r2SCAN meta-GGA run on scandium rhodium carbide (Sc3RhC4) (space group Immm), (101) facet finished: surface formation energy = 2.08 J m-2
r²SCAN+rVV10 run on MnZrSe3 (space group P21/m) finished: mean atomic volume = 23.2 A^3/atom